Computed values

With GGA-PBEsol, we obtain for In$_{4}$Pt$_{16}$CeLa$_{3}$ in P-43m, No. 215 a formation enthalpy of -0.81 eV/atom.
With GGA-PBEsol, we obtain for Zr8Au4Zn3Hg in Immm a formation enthalpy of -0.41 eV/atom.